Ga₃AlP₃Sb (Pmm2) by PW91 → volume per atom 22.8 Å³/atom
Ag₄GeCS₆ (Cm), (010)-oriented surface, slab thickness = 11.8 Å by DFT-PBE → mean distance to the closest neighbouring atom 2.142 angstrom, film thickness measured between the outermost atomic centers 9.614 angstrom, minimum atomic pair distance r_min 1.712 angstrom